Br substituting for Se in Cd6S5Se (space group P2/m) (1 in 4) was studied in r2SCAN+D4, where its ΔE_sub equals -0.50 eV.
Within r2SCAN, Bi(Sr) in AlSr₂BaO₄F (space group No. 140) (on 1 of 8 sublattice sites) is found to have a ΔE_sub of 6.38 eV.
Within PET-MAD-S 1.6 (machine-learned potential), Ge(Sb) (next to 4 In and 2 Sb) in Ga₃In₂Sb₅ (space group No. 22) (on 1 of 15 sublattice sites) is found to have a ΔE_sub of 0.38 eV.
Within SevenNet-l3i5 (machine-learned potential), Bi(Ge) (site 2 of 4) in SnSi₂Ge₃ (space group No. 115) (on 1 of 12 sublattice sites) is found to have a ΔE_sub of 1.19 eV.
Sn(In) (site 1 of 2) in AlGaIn₄As₆ (space group No. 21) (on 1 of 8 sublattice sites) was studied in LDA (remark: doubtful: it includes the strain energy of another functional's geometry), where its ΔE_sub equals 0.84 eV.
Se(As) in Ga₃InP₂As₂ (space group No. 38) (on 1 of 8 sublattice sites) was studied in r2SCAN+D3(BJ), where its ΔE_sub equals 0.52 eV.
Within PET-OMat-S (machine-learned potential), In substituting for Mg in MgZrPtPd (space group F-43m) (1 in 8) is found to have a ΔE_sub of 0.34 eV.
Ga substituting for Al (next to 2 Co and 6 Ru) in Ru2CoAl3 (space group Fmmm) (1 in 12) was studied in PET-MAD-S 1.6 (machine-learned potential), where its ΔE_sub equals 0.75 eV.